Computed values

Boltzmann equation in r2SCAN gives BeAl2Te4 (I-4) a fraction of the phonon thermal conductivity carried by interband tunneling at room temperature (r2SCAN BTE) of 0.41 %, a κ_L anisotropy (max/min) at room temperature from the r²SCAN phonon BTE of 1.01, a κ_lat along the lowest-conductivity axis (T = 300 K, BTE, r²SCAN) of 9.79 W/(m K), a mode-averaged phonon linewidth normalized by frequency at room temperature with the r2SCAN meta-GGA of 0.5 % and a mean phonon thermal conductivity at room temperature calculated with the r2SCAN functional of 9.88 W/(m K).